Q: What does r²SCAN+rVV10 give for La4RuCl5 (C2/m)?
A: The nearest neighbours (La–Ru) is 2.55 Å and the nearest neighbours (La–Cl) is 2.88 Å.

Q: What does r2SCAN give for monoclinic Ca3IrZn3 (C2/m)?
A: The nearest neighbours (Ir–Zn) is 2.47 Å, the nearest neighbours (Zn–Zn) is 2.55 Å, the nearest neighbours (Ca–Ir) is 2.99 Å and the nearest neighbours (Ca–Zn) is 3.00 Å.

Task: estimate the r²SCAN+rVV10 result for orthorhombic Lu(HSeO3)(SeO3)·2H2O (P2_12_12_1).
Answer: nearest neighbours (H–O) 0.97 Å, nearest neighbours (Se–O) 1.68 Å and nearest neighbours (Lu–O) 2.22 Å

Q: What does r2SCAN give for LaScO2Te (Cmcm)?
A: The nearest neighbours (Sc–O) is 2.07 Å, the nearest neighbours (La–O) is 2.43 Å and the nearest neighbours (La–Te) is 3.33 Å.

Q: What does r²SCAN+U give for triclinic Yb2Cu(SO4)2(TeO3)2 (P-1)?
A: The nearest neighbours (S–O) is 1.46 Å, the nearest neighbours (Te–O) is 1.88 Å, the nearest neighbours (Cu–O) is 1.96 Å and the nearest neighbours (Yb–O) is 2.22 Å.

Task: estimate the r2SCAN result for tetragonal BaRhPdAs2 (I-4m2).
Answer: nearest neighbours (Pd–As) 2.48 Å, nearest neighbours (Rh–As) 2.48 Å and nearest neighbours (Ba–As) 3.51 Å

Q: What does r²SCAN+rVV10 give for orthorhombic Ba2ScGaTe5 (Cmc2_1)?
A: The nearest neighbours (Ga–Te) is 2.57 Å, the nearest neighbours (Sc–Te) is 2.84 Å and the nearest neighbours (Ba–Te) is 3.43 Å.

Task: estimate the r²SCAN+rVV10 result for monoclinic TiTaSe4 (P2/m).
Answer: nearest neighbours (Ti–Se) 2.56 Å and nearest neighbours (Ta–Se) 2.57 Å

Task: estimate the r²SCAN+U result for PuV3O9 (C2/c).
Answer: nearest neighbours (V–O) 1.66 Å and nearest neighbours (Pu–O) 2.32 Å

Task: estimate the r2SCAN result for orthorhombic La3Zn8In3 (Immm).
Answer: nearest neighbours (Zn–Zn) 2.52 Å, nearest neighbours (Zn–In) 2.68 Å, nearest neighbours (In–In) 3.12 Å and nearest neighbours (La–Zn) 3.20 Å

Q: What does r2SCAN give for tetragonal EuRu2P2 (I4/mmm)?
A: The nearest neighbours (Ru–P) is 2.31 Å and the nearest neighbours (Eu–P) is 3.24 Å.

Task: estimate the r2SCAN result for K3Cr2NpS6 (C2/m).
Answer: nearest neighbours (Cr–S) 2.51 Å, nearest neighbours (Np–S) 2.75 Å and nearest neighbours (K–S) 3.03 Å